When TiSSe [I2$_1$2$_1$2$_1$] (+2% uniaxial strain along [010], other dimensions held) is calculated with GFN1-xTB (tight binding) (remark: doubtful: it relaxed to a cell whose proportions differ from the given one's by over 8%), the hole mass (harmonic mean over directions) is 3.212 m_e, the energy relative to the unstrained cell is 0.493 meV/atom and the uniaxial stress, positive in tension is 0.316 GPa.

When LaPd4Ag [F-43m] is calculated with r2SCAN meta-GGA, the volume is 18.4 Å³/atom.

We ran r2SCAN meta-GGA on C$_5$RuSe$_5$ [C2/c] (remark: doubtful: it includes the strain energy of another functional's geometry) and found that its energy of formation is 0.99 eV/atom.

We ran TASK on CB4Cl6O [R3m] (remark: doubtful) and found that its mean electron mass is 4.45 m_e.

When InB$_5$P$_3$As$_3$ [Cm] is calculated with HSE06 hybrid DFT (remark: doubtful: it includes the strain energy of another functional's geometry), the energy of formation is -0.06 eV/atom.

When Cu$_2$ScInO$_4$ [R$\bar{3}$m] is calculated with r2SCAN+D3(BJ)-ATM, the mean electron mass is 0.64 m_e.

We ran HISS+SOC on Ta$_6$IrRh [Pm$\bar{3}$] and found that its density of states within about 0.2 eV of the Fermi level is 0.259 states/eV per atom.

We ran HSE06 hybrid DFT on Pd$_2$NiSn [P4/mmm] and found that its lowest optical phonon at the zone centre (negative if imaginary) is 108.1 cm⁻¹.

When Ti4CoHg [P4/mmm] is calculated with WC, the net moment is 0.05 μB/atom.

We ran MACE-MPA-0 (machine-learned potential) on TiTaCr [Imma] and found that its volume is 15.4 Å³/atom.

We ran HSE06 hybrid DFT on low-temperature monoclinic BaBiO$_3$ [P2$_1$/c] (+2% biaxial strain in the (001) plane) and found that its calculated smallest direct gap is 1.655 eV.

We ran PET-OMat-S (machine-learned potential) on Mg4N2Se [Cmcm] and found that its volume is 14.3 Å³/atom.